{"formula": "beta-gallium oxide", "case": "Ti(Ga)–F(O) pair, charge +1, spin 1/2, on the O site with 3 Ga at a mean 1.91 Å and the Ga site with 6 O at a mean 2.00 Å, about C1 symmetry, nucleus: Ti with 5 O at 1.95 to 2.14 Å and 1 F at 2.14 Å, part of the defect and with the most spin", "xc": "HSE", "remark": "transition-metal guests' couplings missed their lab check; the orbital term is left out, and may be large", "⁴⁷Ti anisotropic hyperfine coupling b (A∥ = a + 2b) [MHz]": 17.8}